DFT results

r²SCAN predicts that β-Al2TiO5 in Cmcm (remark: without LO-TO splitting) has an ω_max(Γ) of 896 1/cm.

phonons alone in r2SCAN, at 300 K predicts that Ti3ON3 in I-43m has a r2SCAN electron mean free path at 300 K, including any spin-orbit correction of 2.8 nm and a phonon contribution to the electrical resistivity at 300 K of 140.20 μΩ cm.

r²SCAN predicts that the (31-1) surface of Hf2Ti2N3 in C2/m has a work function of 2.97 eV.

r²SCAN gives VAl12 in Im-3 a total magnetic moment per atom of 0.12 μB/atom.

r2SCAN+rVV10 predicts that Zn2GeS4 in I-42m has an orientationally averaged coefficient of linear thermal expansion α_L at 300 K from fully quasiharmonic r²SCAN calculations of 8.7 ×10⁻⁶ K⁻¹, an absolute ratio of negative- to positive-Grüneisen mode contributions to thermal expansion at 300 K, calculated with r²SCAN of 1 %, a minimum principal CTE α_min at 300 K (r2SCAN) of 2.5 ×10⁻⁶ K⁻¹ and a maximum directional CTE α_max (r2SCAN, 300 K) of 11.5 ×10⁻⁶ K⁻¹.

r²SCAN predicts that CrMnSb2 in P-3m1 has a rigidity modulus of 37 GPa and a Young's modulus of elasticity of 93 GPa.

G₀W₀@r2SCAN gives Sc3Se in Cmcm an excited-electron lifetime at 2 eV from one-shot GW of 3.27 fs, an electron λ_inel (2 eV, G₀W₀) of 0.6 nm, an electron λ_inel (5 eV, G₀W₀) of 0.2 nm, a G0W0 hole lifetime at 2 eV of 1.7 fs and an inelastic mean free path (IMFP) of 2 eV holes from G₀W₀ of 0.4 nm.

r²SCAN predicts that ZrTa2C in I4/mmm has a theoretical density of 11.86 g/cc, a cohesive energy E_c of 7.70 eV per atom and a D(E_F) of 0.775 per eV per atom.